r2SCAN meta-GGA run on low-density a-InGaZnO₄ (ρ = 4.75 g/cm³), In atom (bonded to 5 O; 3.92 Å from the defect) at an O vacancy (charge 0; the missing O was bonded to 2 In, 1 Ga and 1 Zn; nearest metals Zn at 1.8 Å, Ga at 1.9 Å, In at 2.6 Å, In at 2.6 Å and Ga at 3.3 Å) (remark: not checked against measurements; a learned potential made the glass; with the core hole its sign may differ) finished: initial-state In 1s binding-energy shift (relative to its element's mean in the defect-free film) = 0.21 eV, initial-state In 1s binding-energy shift (relative to the same atom without the defect) = 0.05 eV